compound	symmetry	method	B_0 [GPa]
Ga4TeSeS2	P3m1, #156	r2SCAN+D3(BJ)	31